Calculated properties

| Compound | Symmetry | Case | Method | Remark | Result |
|---|---|---|---|---|---|
| hafnium tantalum germanide (HfTaGe) | P4/nmm | (001) face, 7.4 Å film | optB88-vdW | - | WF 3.41 eV |
| PdNiCu4 intermetallic | P4/mmm | (101) face, 10.2 Å film | r2SCAN | - | mean density of states in a window of roughly ±0.2 eV centred on E_F 0.547 states/eV per atom |
| Co5GaBC | Imm2 | - | PBEsol | - | mean density of states in a window of roughly ±0.4 eV centred on E_F 0.877 states/eV per atom; spin polarisation of the electronic states near the Fermi level -24.92 %; G_Hill 101.9 GPa; Young's modulus E in the Hill approximation 268.4 GPa; largest atomic spin magnetic moment 1.310 μ_B; ΔH_mix relative to Co5GaB2 (Immm) and Co5GaC2 (Immm) -1.911 meV/atom |
| Ti4RhCo intermetallic | P4/mmm | neutral Co_Ti (next to 4 Co, 1 Rh and 9 Ti), 24-atom cell, from the pure elements | r2SCAN | doubtful | formation energy 0.84 eV |
| ZrGeO4 | C2/c | Fe substituting for Zr, 1 in 4 | PBEsol | doubtful: it relaxed to a cell whose proportions differ from the given one's by over 8% | computed maximum gap around the Fermi energy 1.705 eV; computed energy of the lowest unoccupied state relative to the highest occupied state 0.105 eV |
| Ti6Co5Ni3Zn2 intermetallic | Pm | - | MACE-MPA-0 (machine-learned potential) | - | G_Hill 47.68 GPa; Young's modulus E in the Hill approximation 130.3 GPa; maximum zone-centre phonon frequency ω_max of the modelled cell 302.0 cm-1; ΔH_mix relative to Ti3Co4Zn (R-3m) and Ti3Ni4Zn (R-3m) -0.273 meV/atom; Poisson's ratio from the Hill-averaged bulk and shear moduli 0.367; aggregate compressional wave velocity V_P 5.641 km/s |
| InAlAsSb | Pmn21 | (110) surface, 3.7 Å film | LDA | - | electron affinity (EA) 3.72 eV |
| sodium rhenium fluoride (NaReF6) | Fm-3m | (110) face, 8.9 Å film | HSE06 | - | electron affinity (EA) 6.02 eV |
| AgIn5 intermetallic | P4/mmm | (110) face, 4.6 Å film | LDA | - | computed band-gap energy 0.00 eV |
| potassium lithium magnesium oxide (KLiMgO2) | C2/m | (110) face, 9.5 Å film | r2SCAN | - | E_vac − E_VBM 3.75 eV |
| yttrium copper sulfide (YCuS2) | Pnma | (100) face, 6.6 Å film | HSE06 | - | E_vac − E_VBM 6.12 eV |
| Ca3Mg2In3 | Immm | (100) surface, 11.7 Å film | mBEEF | - | mean density of states in a window of roughly ±0.2 eV centred on E_F 0.587 states/eV per atom |